Calculated properties

1T-SnSe2 in P-3m1, sheet, 3 layers by optB88-vdW => IP 6.22 eV
Sn2SSe in R-3m, (11-20) surface, 8.4 Å film by HSEsol => theoretical electronic band gap 1.40 eV
Y2Zr2O7 pyrochlore, neutral vacant Zr site (Va_Zr), 44-atom cell, μi = μi(pure element) by r2SCAN+D3(BJ)-ATM (remark: doubtful: it includes the strain energy of another functional's geometry) => formation energy 16.93 eV
In1 N1 Sm3 in Pm-3m by GGA-PBEsol => density of states within about 0.4 eV of the Fermi energy 3.840 states/eV per atom, spin polarization around the Fermi energy 81.71 %, max. atomic spin moment ms 5.536 Bohr magnetons
vacancy-ordered double perovskite Cs2WCl6 in Fm-3m, (110) surface, 3.6 Å film by r²SCAN => specific surface energy 0.15 J/m2
Fe in Fm-3m, neutral H interstitial, 27-atom cell, from the pure elements by PET-OMat-S (machine-learned potential) => formation energy 0.17 eV
Bi3 Pt2 Sb1 in R-3, Al substitutional on Sb (Al_Sb), 1/4 substitution by r²SCAN => ΔE_sub 0.66 eV
C4 Ge1 Si5 in Cm by r²SCAN => unit-cell parameter a 10.77 angstrom, b-axis length 3.172 angstrom, unit cell dimension c 8.001 angstrom